First-principles data

compound, space group, case, theory, result
Ge₃Si₃N₈, "R3, no. 146", -, PBEsol, bulk modulus B0 229 GPa
MgCd2Zn2S5, R3m, "Se substituting for S (site 2 of 5), 1 in 20", r²SCAN+D3(BJ), calculated largest eigenvalue gap in the neighborhood of the Fermi level 2.067 eV; calculated occupied-unoccupied gap 2.067 eV
SiGe, "Pmm2, no. 25", "(010) surface plane, 13.9 Å thick hydrogen-passivated film", rVV10, "calculated direct gap Eg,dir 0.980 eV"
Ti2CuAl, Cmmm, "Zr substituting for Ti, 25% Zr", WC, average DOS within approximately ±0.4 eV of the Fermi level 0.926 states/eV per atom
2H-aluminum monophosphide, -, "(112̄0) surface plane, 5.8-Å-thick slab", PBEsol, specific surface energy 0.97 J m-2
NbSSe, "R3m, no. 160", -, PBE+D3(BJ), volume 19.7 Å3/atom
akimotoite (MgSiO3), R-3, "(10-11) surface, 8.0 Å film", PBE+D3, EA 2.38 eV
calcium dichloride, -, "(111) film, around 8 Å in thickness", HSE06@PBE, calculated bandgap 6.57 eV